amorphous HfO2 with 6.7 F per nm², surface F atom (bonded to Hf; 1.8 Å below the adsorbate-free surface's top heavy atom) beside intact adsorbed Mo(CO)6, coverage 0.84 per nm² by r²SCAN on r²SCAN+rVV10 geometries (remark: one small patch, and a learned potential made the glass; the surface is metastable, as it has a lower form) → Bader charge of F (ground state) -0.75 e, Bader charge of F (with the core hole, counting its charge) 0.02 e